Computed values

formula; space group; system; method; remark; result; measured
1T-PtSe2; -; atomically thin sheet, thickness 1 layer; PBE+D3(BJ); -; formation enthalpy -0.22 eV per atom; -
WMoTe4; Cm; -; rev-vdW-DF2; doubtful; CBM effective mass 0.46 m_e; -
hcp Ag (0001) surface; P63/mmc; 11.8 Å thick layer; GGA-PBEsol; -; work function 4.63 eV; Ag (Fm-3m): work function = 4.52 eV
ordered Cs0.5Na0.5Au (110) surface; P4/mmm; 5.6 Å thick layer; GGA-PBEsol; -; theoretical VBM–CBM gap 0.29 eV; -